Calculations on the lead germanide PbGe9 [No. 8] with LDA (remark: doubtful: it includes the strain energy of another functional's geometry) yield a formation energy of 0.1 eV atom⁻¹. Measurements on PdAl (phase not stated) find a formation enthalpy of -39 kcal/mol (298 K). With SevenNet-l3i5 (machine-learned potential), we obtain for B20 PdAl a formation energy of -0.9 eV atom⁻¹. Experiment gives AgCN (R3m) a formation enthalpy of 146 kJ/mol, or 0.5044 eV/atom (298 K). With MS-PBEl, we obtain for AgCN [No. 183] (remark: doubtful: it includes the strain energy of another functional's geometry) a formation energy of 0.5 eV atom⁻¹. With SG4, we obtain for the Mg-Sc-Cu-Zn compound Mg2Sc2Cu3Zn [No. 115] a formation energy of -0.2 eV atom⁻¹. Calculations on the potassium zirconium ruthenium oxide K2ZrRuO6 [No. 225] with HSE06 (remark: doubtful: it includes the strain energy of another functional's geometry) yield a formation energy of -1.8 eV atom⁻¹. With PET-OMAD-S (machine-learned potential), we obtain for the cadmium tin sulfide Cd3SnS4 [No. 123] a formation energy of -0.5 eV atom⁻¹. With r2SCAN+rVV10, we obtain for ScGa3Se2Te4 [No. 160] a formation energy of -0.6 eV atom⁻¹. With LDA, we obtain for Li4Cl3Br [Pm-3m] (remark: doubtful: it includes the strain energy of another functional's geometry) a formation energy of -2.0 eV atom⁻¹. With MACE-MPA-0 (machine-learned potential), we obtain for the hafnium aluminum selenide HfAlSe [No. 129] a formation energy of -0.8 eV atom⁻¹. With SevenNet-0+D3(BJ) (machine-learned potential), we obtain for SrGeF [No. 166] a formation energy of -2.2 eV atom⁻¹. With r2SCAN+D3(BJ)-ATM+SOC, we obtain for TlCaRhI6 [P312] a formation energy of -1.1 eV atom⁻¹. With PBEsol, we obtain for the Ni-Pt-Al compound NiPtAl2 [No. 225] a formation energy of -0.8 eV atom⁻¹. With SOGGA, we obtain for the Pt-Cu compound Pt3Cu [No. 139] a formation energy of -0.1 eV atom⁻¹. With optB86b-vdW, we obtain for the hafnium zirconium nitride Hf2ZrN [No. 71] (remark: doubtful: it includes the strain energy of another functional's geometry) a formation energy of -1.0 eV atom⁻¹. With SevenNet-0 (machine-learned potential), we obtain for NaCaAsO4 [No. 82] a formation energy of -2.1 eV atom⁻¹. With r2SCAN+D3(BJ), we obtain for SiSTe [No. 14] a formation energy of -0.4 eV atom⁻¹. Calculations on LaTiSiGe2 [No. 119] with SCAN (remark: doubtful: it includes the strain energy of another functional's geometry) yield a formation energy of -0.6 eV atom⁻¹. Calculations on Y2Ir2Cd [Immm] with PET-OMat-S (machine-learned potential) yield a formation energy of -0.7 eV atom⁻¹. With LDA, we obtain for Ga4B3Sb7 [No. 160] (remark: doubtful: it includes the strain energy of another functional's geometry) a formation energy of 0.2 eV atom⁻¹. With PBEsol, we obtain for LiAgAl2Te2Se2 [No. 5] a formation energy of -0.6 eV atom⁻¹. With PET-MAD-S 1.6+D3(BJ) (machine-learned potential), we obtain for La4TeSe3At4 [Cm] a formation energy of -1.9 eV atom⁻¹. With PBEsol, we obtain for the strontium silver selenide SrAg2Se2 [No. 164] a formation energy of -0.9 eV atom⁻¹. Calculations on the Mn-Au-Ga compound MnAu2Ga [No. 225] with r²SCAN yield a formation energy of -0.2 eV atom⁻¹. Calculations on Rh2Cu3 [R-3m] with HSE06 (remark: doubtful: it includes the strain energy of another functional's geometry) yield a formation energy of 0.2 eV atom⁻¹.